[HSE06] PtIn2 (Fm-3m), Na atom occupying an In lattice site (Na_{In}), site fraction 1/16 (remark: doubtful): ΔE_sub = 0.67 eV
[r²SCAN] D03-ordered Fe3Al, Cr atom occupying a Fe lattice site (Cr_{Fe}) (next to 8 Fe), site fraction 1/24 (remark: doubtful): ΔE_sub = 1.03 eV
[LDA] MgHf2C (R3m), Cl atom occupying a C lattice site (Cl_{C}), site fraction 1/7 (remark: doubtful: it includes the strain energy of another functional's geometry): ΔE_sub = 1.04 eV
[SOGGA11] Rh4NiIn5 (P4/mmm), Pb atom occupying an In lattice site (Pb_{In}) (site 1 of 3), site fraction 1/20 (remark: doubtful: it includes the strain energy of another functional's geometry): ΔE_sub = 0.99 eV
[r²SCAN] BaRh2Zn2 (I4/mmm), Sr atom occupying a Ba lattice site (Sr_{Ba}), site fraction 1/5: ΔE_sub = -0.23 eV
[r²SCAN] GdCo9Si2 (I4_1/amd), Fe atom occupying a Co lattice site (Fe_{Co}) (12-fold site), site fraction 1/18 (remark: doubtful: it includes the strain energy of another functional's geometry): ΔE_sub = -0.26 eV
[vdW-DF-cx] Y5Ni2Te (Fmmm), I substituting for Te, 1 in 4 (remark: doubtful: it includes the strain energy of another functional's geometry): ΔE_sub = 0.49 eV
[r²SCAN] Hf3Co2Au3 (P-62m), Li atom occupying an Au lattice site (Li_{Au}), site fraction 1/9: ΔE_sub = 0.89 eV
[r2SCAN+D3(BJ)-ATM] K2VCl3F (Immm), Se atom occupying a Cl lattice site (Se_{Cl}) (next to 1 V), site fraction 1/15 (remark: not the ground state; doubtful: it includes the strain energy of another functional's geometry): ΔE_sub = 1.94 eV
[r2SCAN+rVV10] beta-Al2TiO5 (Cmcm), Ta substituting for Ti, 1 in 6: ΔE_sub = 1.91 eV
[HSE06+D3(BJ)] WSSe (P-6m2), Br atom occupying a S lattice site (Br_{S}), site fraction 1/8 (remark: doubtful: it includes the strain energy of another functional's geometry): ΔE_sub = 2.26 eV
[PBEsol] TiPd9Al2 (P4/mmm), Ag substituting for Pd (site 3 of 4), 1 in 36: ΔE_sub = 0.35 eV
[r²SCAN] anatase TiO2 (I41/amd), Pd substituting for Ti, 1 in 10: ΔE_sub = 9.63 eV
[PBEsol] Pb4SSe2Te (Cmmm), As atom occupying a Se lattice site (As_{Se}), site fraction 1/8: ΔE_sub = 1.59 eV
[BEEF-vdW] In3Ga2P4As (Cm), Hg atom occupying a Ga lattice site (Hg_{Ga}) (site 2 of 2), site fraction 1/6 (remark: doubtful: it includes the strain energy of another functional's geometry): ΔE_sub = 1.94 eV
[rMS-RPBEl] PdCu6 (R-3m), Ag atom occupying a Cu lattice site (Ag_{Cu}) (site 3 of 3), site fraction 1/24 (remark: doubtful: it includes the strain energy of another functional's geometry): ΔE_sub = 0.24 eV
[r2SCAN+SOC] Zr4MoIn3 (P4/mmm), Ta atom occupying a Zr lattice site (Ta_{Zr}) (13-fold site), site fraction 1/16: ΔE_sub = 0.36 eV
[HSE06] Sc2Cu4Ga3Al (P-4m2), Ge atom occupying an Al lattice site (Ge_{Al}), site fraction 1/4: ΔE_sub = 0.18 eV
[LDA] Ba5SrMg4 (P4/mmm), Y atom occupying a Ba lattice site (Y_{Ba}) (4-fold site), site fraction 1/20 (remark: doubtful: it includes the strain energy of another functional's geometry): ΔE_sub = 0.32 eV
[LDA] Cr3Si (Pm-3n), As substituting for Cr, 1 in 24 (remark: doubtful: it includes the strain energy of another functional's geometry): ΔE_sub = 2.32 eV
[SevenNet-l3i5 (machine-learned potential)] Ca2MgCu3As4 (P-4m2), Au substituting for Cu (4-fold site), 1 in 12: ΔE_sub = -0.29 eV
[PBEsol] L12 PdCu3, Mo atom occupying a Pd lattice site (Mo_{Pd}), site fraction 1/8: ΔE_sub = 2.19 eV
[r²SCAN] In4GaAl3N8 (P3m1), Sn atom occupying an Al lattice site (Sn_{Al}) (site 3 of 3), site fraction 1/9: ΔE_sub = 3.77 eV
[r2SCAN+rVV10] Tl2ZrBr6 (R-3), In atom occupying a Tl lattice site (In_{Tl}), site fraction 1/8: ΔE_sub = 0.45 eV
[PET-OMat-S (machine-learned potential)] Cs2K2ZnSb2 (R-3m), Ge substituting for Sb, 1 in 8: ΔE_sub = 1.61 eV
[r²SCAN] Hf2TiPd4As4 (Pm), Te atom occupying an As lattice site (Te_{As}) (next to 2 Hf, 4 Pd and 1 Ti), site fraction 1/16: ΔE_sub = 0.44 eV
[AM05] CdZn2S3 (Cm), In substituting for Cd (site 2 of 2), 1 in 6 (remark: doubtful: it includes the strain energy of another functional's geometry): ΔE_sub = 1.17 eV
[SevenNet-0 (machine-learned potential)] MgZnGaAl2 (I4mm), In atom occupying an Al lattice site (In_{Al}), site fraction 1/10: ΔE_sub = 0.42 eV
[PBEsol] Cs2PdSeTe (Cm), As atom occupying a Te lattice site (As_{Te}), site fraction 1/7: ΔE_sub = 1.27 eV
[PBEsol] Nb4InGaB2 (P-6m2), Ge atom occupying a Ga lattice site (Ge_{Ga}), site fraction 1/4: ΔE_sub = -0.33 eV
[PBEsol] ZrAgAl (P6_3/mmc), Hg atom occupying an Al lattice site (Hg_{Al}), site fraction 1/12: ΔE_sub = 0.35 eV
[r2SCAN+rVV10] CdGa2SnAs4 (I-42m), Sc atom occupying a Sn lattice site (Sc_{Sn}), site fraction 1/5 (remark: doubtful: it includes the strain energy of another functional's geometry): ΔE_sub = -1.01 eV